Simulation summary

According to DFT-PBEsol, CaAlIn (No. 139) has a bulk resistivity at room temperature of 23 μΩ·cm. At the DFT-r2SCAN level, Nb3Mo (Cmcm) shows a bulk resistivity at room temperature of 15 μΩ·cm.